According to r2SCAN, Ta$_5$Ga$_3$ (001) [I4/mcm] has a work function of 4.1 eV.